Crystal & System & Theory & Remark & Shortest non-bonded adsorbate H to surface F distance [angstrom] & Maximum adsorption-induced Si–N bond length change [angstrom] & Maximum adsorption-induced Si–H bond length change [angstrom] & Maximum adsorption-induced C–N bond length change [angstrom] \\
\hline
SiH(NMe2)3 adsorbed on fluorinated rutile SnO2(110), with 4.7 terminal F and 4.7 bridging F per nm² & non-dissociative adsorption, θ = 0.78 nm⁻² & r2SCAN+rVV10 & the gap nearly closes, so it's sensitive to the cell and method; at best metastable, as a reacted form is lower in r2SCAN+rVV10 & 2.15 & 0.059 & -0.022 & 0.011 \\